First-principles data

## B₃AlP₃As (space group Amm2), at 4.5 GPa
GFN1-xTB (tight binding) results
lowest optical phonon at the zone centre (negative if imaginary): -85.41 cm⁻¹

## iron tetraphosphide (space group C222₁)
SevenNet-0 (machine-learned potential) results
lowest optical phonon at the zone centre (negative if imaginary): 88.28 cm⁻¹

## Ga2PN (space group P4/mmm), -1.2% biaxial strain in the (001) plane
PET-OMAD-S (machine-learned potential) results
lowest optical phonon at the zone centre (negative if imaginary): -233.5 cm⁻¹

## Pb₃Hg₂S₃Te₂ (space group R3m)
MACE-MPA-0 (machine-learned potential) results
lowest optical phonon at the zone centre (negative if imaginary): -37.28 cm⁻¹

## SrPtTeO₆ (space group P312), -4.5% biaxial strain in the (0001) plane, other dimensions held
r2SCAN+D3(BJ) results
lowest optical phonon at the zone centre (negative if imaginary): 151.4 cm⁻¹
mean electronic relative permittivity: 3.965
long-wavelength refractive index (mean over directions): 1.991
birefringence (extraordinary less ordinary index): -0.297

## PdSnTe₄ (space group C2/m)
rVV10 results
lowest optical phonon at the zone centre (negative if imaginary): 46.97 cm⁻¹

## CsCl-type CoFe, +2.4% biaxial strain in the (110) plane, other dimensions held
MACE-MPA-0 (machine-learned potential) results
lowest optical phonon at the zone centre (negative if imaginary): 201.8 cm⁻¹

## Pt₄AgTiCu₄ (space group Pmmm)
EAM (force field) results
remark: doubtful: it relaxed to a cell whose proportions differ from the given one's by over 8%
lowest optical phonon at the zone centre (negative if imaginary): 34.95 cm⁻¹

## CsRbNa₂Se₂ (space group P4mm)
PET-OMat-S+D3(BJ) (machine-learned potential) results
lowest optical phonon at the zone centre (negative if imaginary): 56.79 cm⁻¹
mean lattice thermal conductivity at 300 K: 1.155 W/(m K)
lattice thermal conductivity across the c axis at 300 K: 1.313 W/(m K)
lattice thermal conductivity along the c axis at 300 K: 0.838 W/(m K)
mean lattice thermal conductivity at 300 K with a single isotope of each element: 1.159 W/(m K)

## ScGaN₂ (space group P3m1)
DFT-PBEsol results
lowest optical phonon at the zone centre (negative if imaginary): 145.8 cm⁻¹

## Ti2Cr (space group Cmcm), -1.5% biaxial strain in the (001) plane, other dimensions held
DFT-r2SCAN results
lowest optical phonon at the zone centre (negative if imaginary): 118.2 cm⁻¹

## Ga₂Se₂Te (space group I4₁md), -2% uniaxial strain along [001]
DFT-r2SCAN results
lowest optical phonon at the zone centre (negative if imaginary): 45.65 cm⁻¹
mean lattice thermal conductivity at 300 K: 3.236 W/(m K)
lattice thermal conductivity across the c axis at 300 K: 3.354 W/(m K)
lattice thermal conductivity along the c axis at 300 K: 2.999 W/(m K)
mean lattice thermal conductivity at 300 K with a single isotope of each element: 3.286 W/(m K)

## LiMn₃S₄F₂ (space group P3̄m1), +2% uniaxial strain along [11-20], other dimensions held
r2SCAN+rVV10 results
lowest optical phonon at the zone centre (negative if imaginary): 28.55 cm⁻¹

## Al4CO4 (space group Cmc21), +2% uniaxial strain along [010], other dimensions held
DFT-r2SCAN results
lowest optical phonon at the zone centre (negative if imaginary): 157.9 cm⁻¹
mean electronic relative permittivity: 3.142
long-wavelength refractive index (mean over directions): 1.772
experiment: unstrained Al4CO4 (orthorhombic): refractive index = 1.985 (at 589 nm, least principal value)

## Cu2SnS3 (space group Cc), +1% uniaxial strain along [001], other dimensions held
DFT-PBEsol results
lowest optical phonon at the zone centre (negative if imaginary): 57.16 cm⁻¹

## HfVSe2Te2 (space group P-3m1)
rVV10 results
lowest optical phonon at the zone centre (negative if imaginary): 18.05 cm⁻¹